Computed values

Calculations on a Zn atom (with a share of the trapped electrons; neighbours O at 1.93 and 2.05 Å; nearest metal Zn at 2.58 Å; 1.93 Å from the defect) at an O vacancy holding one H (charge -1; as H on metal; the missing O was bonded to 2 In and 2 Zn; nearest metals Zn at 1.9 Å, In at 1.9 Å, Zn at 2.1 Å, In at 2.4 Å and Zn at 2.7 Å) in amorphous In-Zn oxide (In:Zn = 1:3) with r2SCAN ΔSCF (remark: not checked against measurements; a learned potential made the glass; it may ionize in a larger cell; metals trap two of the electrons, and in HSE06 such forms are almost never as stable as charge +1; without the cell's charged background, about 0.2 eV higher per unit of positive charge) yield a core-electron binding energy shift ΔCEBE of Zn 2p from the Zn mean in the defect-free film of 0.23 eV.
With LAK ΔSCF on r2SCAN geometries, we obtain for the metal atom (of those within 4 Å) whose 1s level changes most at interstitial H (charge +1) in InGaZnO4 (amorphous, quench rate = 3 K/ps) (remark: not checked against measurements; a learned potential made the glass; without the cell's charged background, about 0.2 eV higher per unit of positive charge; most sites include a lasting rearrangement of the glass) a Zn 2p XPS binding-energy shift from the element's average in the defect-free film (mean over 7 Zn-occupied sites) of 0.20 eV, a Zn 2p BE shift vs. the defect-free film's Zn mean (lowest of 7 Zn sites) of -0.20 eV and a highest zinc 2p binding-energy shift among the 7 sites occupied by zinc, with that element's mean in the defect-free film taken as zero of 0.72 eV.
Calculations on a Zn atom (neighbours O at 1.92, 1.94, 2.00 and 2.03 Å; nearest metal Zn at 3.05 Å) in amorphous multicomponent oxide with In, Ga and Zn cations in a mole ratio of 5:1:6 (quenched structure 5, no defects) with HSE06 ΔSCF on r2SCAN geometries (remark: not checked against measurements; a learned potential made the glass) yield a core-electron binding energy shift ΔCEBE of Zn 2p from the Zn mean in the defect-free film of -0.37 eV.
Calculations on a Zn atom (neighbours O at 1.93, 1.94, 2.01 and 2.05 Å; nearest metal Zn at 2.85 Å; 2.39 Å from the defect) at interstitial H (charge +1; as a hydroxyl; nearest metals Zn at 2.4 Å, Zn at 2.4 Å, Zn at 2.5 Å, Zn at 2.6 Å and In at 2.8 Å) in non-crystalline In-Zn oxide of metal composition In:Zn = 1:2 with r2SCAN ΔSCF (remark: not checked against measurements; a learned potential made the glass; without the cell's charged background, about 0.2 eV higher per unit of positive charge) yield a core-electron binding energy shift ΔCEBE of Zn 2p from the Zn mean in the defect-free film of 0.35 eV.
Calculations on a Zn atom (neighbours O at 1.86, 1.95, 1.96 and 2.25 Å; nearest metal Ga at 2.75 Å) in amorphous In-Ga-Zn oxide (In:Ga:Zn = 1:3:6) (defect-free, quenched sample 8) with LAK ΔSCF on r2SCAN geometries (remark: not checked against measurements; a learned potential made the glass) yield a core-electron binding energy shift ΔCEBE of Zn 2p from the Zn mean in the defect-free film of -0.22 eV.
Calculations on a Zn atom (with a share of the trapped electrons; neighbours O at 1.98, 2.00 and 2.22 Å; nearest metal In at 2.67 Å; 1.42 Å from the defect) at an O vacancy with one H 3.7 Å away (charge -1; as H on metal; the missing O was bonded to 2 Ga and 1 Zn; the metals nearest to the vacant site are Zn at 1.4 Å, In at 1.9 Å, Zn at 2.3 Å, Ga at 3.0 Å and Zn at 3.3 Å) in amorphous multicomponent oxide with In, Ga and Zn cations in a mole ratio of 1:1:2 with LAK ΔSCF on r2SCAN geometries (remark: not checked against measurements; a learned potential made the glass; metals trap two of the electrons, and in HSE06 such forms are almost never as stable as charge +1; without the cell's charged background, about 0.2 eV higher per unit of positive charge) yield a core-electron binding energy shift ΔCEBE of Zn 2p from the Zn mean in the defect-free film of 0.11 eV.
With r2SCAN ΔSCF, we obtain for a Zn atom (with a share of the trapped electrons; neighbours O at 1.96 and 1.96 Å; nearest metal Zn at 2.37 Å; 4.57 Å from the defect) at interstitial H (charge -1; as a hydroxyl; nearest metals Zn at 2.4 Å, Zn at 2.4 Å, Ga at 2.5 Å, Zn at 2.9 Å and Zn at 3.1 Å) in non-crystalline Ga-Zn oxide of metal composition Ga:Zn = 1:2 (remark: not checked against measurements; a learned potential made the glass; metals trap two of the electrons, and in HSE06 such forms are almost never as stable as charge +1; includes a lasting rearrangement of the glass; without the cell's charged background, about 0.2 eV higher per unit of positive charge) a core-electron binding energy shift ΔCEBE of Zn 2p from the Zn mean in the defect-free film of 0.56 eV.
With LAK ΔSCF on r2SCAN geometries, we obtain for a Zn atom (neighbours O at 1.93, 1.98 and 2.00 Å; H at 1.70 Å; nearest metal Ga at 2.98 Å; 1.7 Å from the defect) at an O vacancy holding one H (charge -1; as H on metal; the missing O was bonded to 2 Ga and 1 Zn; nearest metals Ga at 1.3 Å, Ga at 1.7 Å, Zn at 2.1 Å, Ga at 3.0 Å and Ga at 3.5 Å) in amorphous multicomponent oxide with In, Ga and Zn cations in a mole ratio of 1:4:1 (remark: not checked against measurements; a learned potential made the glass; metals trap two of the electrons, and in HSE06 such forms are almost never as stable as charge +1; without the cell's charged background, about 0.2 eV higher per unit of positive charge) a core-electron binding energy shift ΔCEBE of Zn 2p from the Zn mean in the defect-free film of 0.20 eV.
Calculations on a Zn atom (neighbours O at 1.96, 1.99 and 2.10 Å; H at 1.57 Å; nearest metal Zn at 2.59 Å; 1.57 Å from the defect) at interstitial H (charge -1; as H on metal; nearest metals Zn at 1.6 Å, Zn at 2.0 Å, Zn at 3.2 Å, Ga at 3.2 Å and Zn at 3.5 Å) in non-crystalline Ga-Zn oxide of metal composition Ga:Zn = 1:1 with HSE06 ΔSCF on r2SCAN geometries (remark: not checked against measurements; a learned potential made the glass; usually not the lowest form at this charge; without the cell's charged background, about 0.2 eV higher per unit of positive charge) yield a core-electron binding energy shift ΔCEBE of Zn 2p from the Zn mean in the defect-free film of -0.18 eV.
Calculations on a Zn atom (neighbours O at 1.90, 1.94 and 2.01 Å; H at 1.80 Å; nearest metal Zn at 2.83 Å; 1.8 Å from the defect) at an O vacancy holding one H (charge +1; as H on metal; the missing O was bonded to 1 In and 3 Zn; nearest metals In at 2.0 Å, Zn at 2.1 Å, Zn at 2.3 Å, Zn at 3.1 Å and Zn at 3.2 Å) in amorphous In-Zn oxide (In:Zn = 1:5) with HSE06 ΔSCF on r2SCAN geometries (remark: not checked against measurements; a learned potential made the glass; without the cell's charged background, about 0.2 eV higher per unit of positive charge) yield a core-electron binding energy shift ΔCEBE of Zn 2p from the Zn mean in the defect-free film of 0.47 eV.